Calculations on Al2Ba2O5 (#12) with HSE06 yield a computed direct band gap of 5.609 eV.
Calculations on Cu3Mo2NiTi6 (#107) with r²SCAN (remark: doubtful: the cell and its end members may not have kept one structure) yield a mixing energy relative to Ti3MoCu2 and Ti3MoNi2 in the P4/mmm structure of 2.022 meV atom⁻¹.
With r²SCAN, we obtain for ordered CdSiAs0.5Sb1.5 (#5) a mean atomic volume of 28.6 Å3/atom.
Calculations on BeCd3S2Se2 (#160) with PET-OMat-S (machine-learned potential) yield a bulk elastic modulus of 53 GPa.
With DSH, we obtain for B4InN5 (#44) (pressure: 4.5 GPa) (remark: doubtful: differences from other cells or methods may come from unequal k-meshes, smearings or other settings) a computed direct band gap of 4.179 eV.
With HSE06, we obtain for B2 NiMn (Pm-3m) (+3% uniaxial strain along [111]) (remark: without LO-TO splitting) a maximum zone-center phonon frequency (no LO-TO splitting) of 258 cm-1.
With HSE06, we obtain for AuCdRhY (#47) a lowest zone-centre optic mode frequency (negative when imaginary) of 53.44 cm-1.
With HSE06+BSE, we obtain for ScNbO4 (C2/m) (on the lattice of AlNbO4) an electron–hole binding energy of the lowest direct excitonic state of 0.802 eV, an optical gap (lowest bright exciton) of 4.817 eV and a n at 589 nm including e–h interaction of 2.202.